{"compound": "Mo2O3", "space_group": "R-3c", "method": "r²SCANh", "magnetic moment per atom [μ_B/atom]": 0.00}